Calculated properties

formula; case; method; remark; result
monoclinic hafnium oxide; interstitial Mo, +1 charge state, S = 1/2, symmetry close to C1; DD-PBE0 on HSE06 geometries; -; "net spin on all the Hf atoms 0.03 electrons; net spin on all the Mo atoms 0.78 electrons; net spin on all the O atoms 0.19 electrons"
structurally rearranged amorphous SiO2 carrying free OH groups after adsorbing 5.5 HCl molecules per square nanometer; cell area 1.45 nm²; r2SCAN+rVV10; "a rebuilt layer, which a real surface needn't reach; one patch of a glass that a learned potential made"; "mean Bader charge before the modification (surface Si bonded to 1 Cl of the added atoms) 3.34 e; mean Bader charge after the modification (surface Si bonded to 1 Cl of the added atoms) 3.30 e; mean length of the intact back bonds to O before the modification (surface Si bonded to 1 Cl of the added atoms) 1.635 Å; mean length of the intact back bonds to O after the modification (surface Si bonded to 1 Cl of the added atoms) 1.617 Å"